Computed values

compound  system  functional  remark  result
gaseous ZnF(acac)  name: (acetylacetonato)fluorozinc  G0W0@ωB97X-D3(BJ)//ωB97X-D3(BJ)  not checked against measurements  binding energy of the occupied level numbered 14 from the HOMO, degenerate sets counted once 16.2 eV; binding energy of the occupied level numbered 15 from the HOMO, degenerate sets counted once 16.7 eV; binding energy of the occupied level numbered 16 from the HOMO, degenerate sets counted once 17.0 eV; binding energy of the occupied level numbered 17 from the HOMO, degenerate sets counted once 17.4 eV; binding energy of the occupied level numbered 18 from the HOMO, degenerate sets counted once 17.5 eV; binding energy of the occupied level numbered 19 from the HOMO, degenerate sets counted once 18.2 eV
gaseous ZnEt(vinyl)  name: ethyl(vinyl)zinc  G0W0@ωB97X-D3(BJ)//ωB97X-D3(BJ)  not checked against measurements  binding energy of the occupied level numbered 14 from the HOMO, degenerate sets counted once 23.6 eV; binding energy of the occupied level numbered 15 from the HOMO, degenerate sets counted once 23.7 eV
gaseous Si(allyl)Cl3  name: (allyl)trichlorosilane  G0W0@ωB97X-D3(BJ)//ωB97X-D3(BJ)  not checked against measurements  binding energy of the occupied level numbered 14 from the HOMO, degenerate sets counted once 22.7 eV; binding energy of the occupied level numbered 15 from the HOMO, degenerate sets counted once 25.4 eV; binding energy of the occupied level numbered 16 from the HOMO, degenerate sets counted once 25.4 eV; binding energy of the occupied level numbered 17 from the HOMO, degenerate sets counted once 26.5 eV
gaseous SnEt2Cl2  name: dichlorodiethyltin  G0W0@ωB97X-D3(BJ)//ωB97X-D3(BJ)  not checked against measurements  binding energy of the occupied level numbered 14 from the HOMO, degenerate sets counted once 20.7 eV; binding energy of the occupied level numbered 15 from the HOMO, degenerate sets counted once 24.1 eV; binding energy of the occupied level numbered 16 from the HOMO, degenerate sets counted once 24.4 eV; binding energy of the occupied level numbered 17 from the HOMO, degenerate sets counted once 24.7 eV
gaseous SnCl3(StBu)  name: (tert-butanethiolato)trichlorotin  G0W0@ωB97X-D3(BJ)//ωB97X-D3(BJ)  not checked against measurements  binding energy of the occupied level numbered 14 from the HOMO, degenerate sets counted once 22.3 eV; binding energy of the occupied level numbered 15 from the HOMO, degenerate sets counted once 23.0 eV; binding energy of the occupied level numbered 16 from the HOMO, degenerate sets counted once 24.8 eV; binding energy of the occupied level numbered 17 from the HOMO, degenerate sets counted once 25.6 eV; binding energy of the occupied level numbered 18 from the HOMO, degenerate sets counted once 26.5 eV
gaseous SnCl3(OAc)  name: (acetato)trichlorotin  G0W0@ωB97X-D3(BJ)//ωB97X-D3(BJ)  not checked against measurements  binding energy of the occupied level numbered 14 from the HOMO, degenerate sets counted once 17.7 eV; binding energy of the occupied level numbered 15 from the HOMO, degenerate sets counted once 19.9 eV; binding energy of the occupied level numbered 16 from the HOMO, degenerate sets counted once 25.0 eV; binding energy of the occupied level numbered 17 from the HOMO, degenerate sets counted once 25.3 eV; binding energy of the occupied level numbered 18 from the HOMO, degenerate sets counted once 25.7 eV; binding energy of the occupied level numbered 19 from the HOMO, degenerate sets counted once 31.5 eV
gaseous In(acac)  name: (acetylacetonato)indium  G0W0@ωB97X-D3(BJ)//ωB97X-D3(BJ)  not checked against measurements  binding energy of the occupied level numbered 14 from the HOMO, degenerate sets counted once 17.6 eV; binding energy of the occupied level numbered 15 from the HOMO, degenerate sets counted once 19.1 eV; binding energy of the occupied level numbered 16 from the HOMO, degenerate sets counted once 22.6 eV; binding energy of the occupied level numbered 17 from the HOMO, degenerate sets counted once 23.7 eV; binding energy of the occupied level numbered 18 from the HOMO, degenerate sets counted once 24.0 eV; binding energy of the occupied level numbered 19 from the HOMO, degenerate sets counted once 24.6 eV
gaseous ZnCl2(thf)  name: dichloro(tetrahydrofuran)zinc  G0W0@ωB97X-D3(BJ)//ωB97X-D3(BJ)  not checked against measurements  binding energy of the occupied level numbered 14 from the HOMO, degenerate sets counted once 17.6 eV; binding energy of the occupied level numbered 15 from the HOMO, degenerate sets counted once 17.9 eV; binding energy of the occupied level numbered 16 from the HOMO, degenerate sets counted once 18.5 eV; binding energy of the occupied level numbered 17 from the HOMO, degenerate sets counted once 20.6 eV; binding energy of the occupied level numbered 18 from the HOMO, degenerate sets counted once 21.2 eV; binding energy of the occupied level numbered 19 from the HOMO, degenerate sets counted once 24.0 eV